MoSn2Se6 (C2/m) was studied in rev-vdW-DF2 (remark: not the ground state), where its density of states within about 0.2 eV of the Fermi level equals 0.564 states/eV per atom, its spin polarisation near the Fermi level equals 21.31 % and its largest spin moment on one atom equals 0.468 μB. cuprous chromite (C2/m) (under biaxial strain of +0.5% in the (001) plane) was studied in PBEsol, where its magnetic moment equals 0.00 μB per atom. Pb2ZrGeN4 (Cm) (under biaxial strain of -1% in the (100) plane) was studied in LDA, where its volume equals 15.5 Å³ per atom. FePt2Ni9 (P4/mmm) was studied in PBE, where its volume equals 11.9 Å³ per atom. Within r2SCAN, Al4AsSb3 (P-4m2) is found to have an electron effective mass of 0.18 electron masses. Within r2SCAN, spinel germanium nitride is found to have a bulk modulus of 247 GPa. As measured, Ge3N4 (Fd-3m) has a bulk modulus of 295 GPa (γ, spinel, equation of state). Within LDA (VWN), tetragonal BaO2 (I4/mmm) (+2% uniaxial strain along [100]) is found to have an electron effective mass of 0.56 electron masses. titanium disilicide (Fm-3m) was studied in PBE, where its density of states within about 0.2 eV of the Fermi level equals 1.060 states/eV per atom, its mean Fermi velocity equals 3.720 10⁵ m/s, its spin polarisation near the Fermi level equals 15.76 % and its largest spin moment on one atom equals 0.246 μB.